Calculated properties

Zn2MgSrGe2, (11-20) surface slab, about 9 Å thick (on the ordered crystal's own axes), with Ag for the outermost Zn | r²SCAN | electronic density of states near the Fermi level (within about 0.2 eV) 0.426 states/eV per atom
Zn5Ag2Ru (No. 12), zinc-site gallium (GaZn) (next to 4 Ru and 8 Zn), 1 in 20 | r2SCAN-L (remark: doubtful: it includes the strain energy of another functional's geometry) | ΔE_sub 0.0 eV
Al2Ga6NP7 (No. 6), neutral aluminum-on-phosphorus antisite (AlP) (site 3 of 7), 32-atom cell, from the pure elements | HSE06 (remark: doubtful: it includes the strain energy of another functional's geometry) | formation energy E_f 3.7 eV
PtY2Te, (11-20) surface slab, about 10 Å thick (on the ordered crystal's own axes), with Pd for the outermost Pt | PBEsol | WF 3.4 eV